Computed values

Calculations on AlB6N4P3 in R3m with PBEsol yield a DOS near EF (about ±0.4 eV) of 0.051 states/eV per atom.

With HSE06, we obtain for a (100)-oriented surface of Zr2Co2Au in P4/mbm (3.4 Å thick) a work function φ of 3.93 eV.

With HSE06, we obtain for MgHgZn2Se4 in I-42m a computed maximum bandgap in the neighbourhood of the Fermi energy of 1.942 eV and a computed E_gap (HOMO-LUMO) of 1.942 eV.

With r2SCAN+D3(BJ), we obtain for a (100)-oriented surface of ordered In0.8Ga0.2P in I-4m2 (8.2 Å thick) an ionization potential of 5.40 eV.

With HSEsol, we obtain for a film, in (11-20) orientation, of Sc2SnN (film thickness ~10 Å, plane indexed on the ordered lattice, Al replacing the outermost Sc atoms) a work function φ of 4.33 eV.

Calculations on Fr8Hg2As3P in Pm with HSE06 yield a nearest-neighbor distance averaged over P atoms of 2.400 Å and a nearest-neighbor distance averaged over As atoms of 2.501 Å.

As measured, undoped SiO2 (amorphous, fused silica) has a band gap of 9.0 eV (298 K). Calculations on Sn substituting for Si (site 1 of 2) in SiO2 in P212121 (6.25% Sn) with HSEsol (remark: doubtful: the cell isn't fully relaxed) yield a computed maximum bandgap in the neighbourhood of the Fermi energy of 6.310 eV and a computed E_gap (HOMO-LUMO) of 6.310 eV.

With SevenNet-l3i5 (machine-learned potential), we obtain for Sr4RhPt in C2/c a formation enthalpy of -0.47 eV atom⁻¹.

Calculations on a (111)-oriented surface of Sc6In2N in Fm-3m (15.4 Å thick) with PBEsol yield a work function φ of 3.90 eV.

Calculations on Mn_Fe in YFeIrSi2 in I-4m2 (1 of 5 replaced) with HSE06 (remark: doubtful) yield a substitution energy of -1.15 eV.

With HSE06, we obtain for Cs4CdFeF8 in Cmmm a net spin moment of 0.29 μB/atom.

With LDA, we obtain for a (001)-oriented surface of Ni3Si4 in C2/m (4.5 Å thick) (remark: doubtful: it includes the strain energy of another functional's geometry) a surface energy per unit area of 1.85 J/m².